Computed values

At the r2SCAN meta-GGA level, Ra substituting for Cs in CsZn4As3 in P4/mmm (1 in 4) shows a lattice constant a of 4.235 Å, a lattice constant c of 10.20 Å, a mean distance from the doped site to its 20 nearest neighbours of 3.985 Å and a change in volume per atom of -1.796 %. According to r2SCAN meta-GGA, zinc incorporated on the aluminum sublattice (Zn_Al) (site 1 of 3) in Al5GaAs6 in C222 (1 in 10) has a lattice constant a of 5.649 Å, a lattice constant b of 17.14 Å, a lattice constant c of 5.658 Å, a mean distance from the doped site to its 4 nearest neighbours of 2.458 Å and a change in volume per atom of -0.162 %. At the r2SCAN+D3(BJ) level, bismuth incorporated on the tungsten sublattice (Bi_W) (site 1 of 2) in MoW2NbS8 in P1 (1 in 6) shows a lattice constant a of 3.279 Å, a lattice constant b of 7.150 Å, a lattice constant c of 9.760 Å, a mean distance from the doped site to its 6 nearest neighbours of 2.685 Å and a change in volume per atom of 4.466 %. According to r2SCAN meta-GGA, In4Cu15 in P4/mmm (remark: doubtful: the k-mesh, or the interpolation on it, may be too coarse) has a lattice constant a of 3.793 Å and a lattice constant c of 18.21 Å. At the r2SCAN meta-GGA level, Zn4Cd3MgO8 in Pm shows a lattice constant a of 5.885 Å, a lattice constant b of 3.356 Å and a lattice constant c of 10.81 Å. According to r2SCAN meta-GGA, Hf5Te8 in C2/m has a lattice constant a of 13.29 Å, a lattice constant b of 8.072 Å, a lattice constant c of 9.596 Å, a density of 8.499 g/cm³, a mean distance to the nearest neighbour of 2.865 Å and a β of the conventional cell of 133.5 °. According to r2SCAN meta-GGA, SnGe4Si in Cm has a lattice constant a of 13.55 Å, a lattice constant b of 4.080 Å, a lattice constant c of 5.790 Å, a density of 5.014 g/cm³, a mean distance to the nearest neighbour of 2.462 Å and a β of the conventional cell of 115.2 °. At the r2SCAN meta-GGA level, Si substituting for Al (next to 7 Ag and 5 Al) in Ag5Al7 in P2/m (1 in 14) shows a lattice constant a of 5.767 Å, a lattice constant b of 3.927 Å, a lattice constant c of 9.116 Å, a mean distance from the doped site to its 12 nearest neighbours of 2.847 Å and a change in volume per atom of -0.293 %. At the r2SCAN+rVV10 level, sodium incorporated on the germanium sublattice (Na_Ge) in GeSb2Te4 in R3m (1 in 7) shows a lattice constant a of 4.232 Å, a lattice constant c of 42.77 Å, a mean distance from the doped site to its 3 nearest neighbours of 3.076 Å and a change in volume per atom of 0.018 %. At the r2SCAN meta-GGA level, zirconium incorporated on the indium sublattice (Zr_In) in In2Ba3O6 in I4/mmm (1 in 6) shows a lattice constant a of 4.233 Å, a lattice constant c of 21.49 Å, a mean distance from the doped site to its 5 nearest neighbours of 2.050 Å and a change in volume per atom of 0.683 %. According to r2SCAN meta-GGA, ScYSb2 in R-3m has a lattice constant a of 4.278 Å and a lattice constant c of 20.92 Å. At the r2SCAN meta-GGA level, a sheet of Sb2AsS2 shows a lattice constant a of 3.927 Å, a lattice constant b of 23.58 Å and a height between the outermost atoms of 2.776 Å. According to r2SCAN meta-GGA, Y3RhZn2 in P4/mmm has a lattice constant a of 3.514 Å and a lattice constant c of 10.55 Å. At the r2SCAN meta-GGA level, iodine incorporated on the sulfur sublattice (I_S) (3-fold site) in Cr2Ag2SiS6 in C2/m (1 in 18) (remark: not the ground state) shows a lattice constant a of 6.061 Å, a lattice constant b of 10.43 Å, a lattice constant c of 7.234 Å, a mean distance from the doped site to its 3 nearest neighbours of 2.921 Å and a change in volume per atom of 1.491 %. At the r2SCAN meta-GGA level, lanthanum incorporated on the vanadium sublattice (La_V) in scheelite VScO4 (1 in 8) shows a lattice constant a of 4.946 Å, a lattice constant c of 10.70 Å, a mean distance from the doped site to its 4 nearest neighbours of 2.260 Å and a change in volume per atom of 4.667 %. According to HSE06 hybrid DFT, NbTaO5 in Cc has a lattice constant a of 8.275 Å, a lattice constant b of 6.433 Å and a lattice constant c of 7.790 Å.